Calculated properties

P63/mmc Ti3AlC2(0001) on P-4m2 InGaP2(100) [zincblende (110)], fit 2; r2SCAN+rVV10; shortest distance across: 2.41 Å; interface dipole: 0.0780 eV
tetragonal SnO$_2$ (100) grown on orthorhombic Ca$_2$SnO$_4$ (101), coincidence cell 2; r2SCAN+rVV10 with HSE06 band edges; valence offset (film less substrate): -0.734 eV; conduction offset (film less substrate): -2.36 eV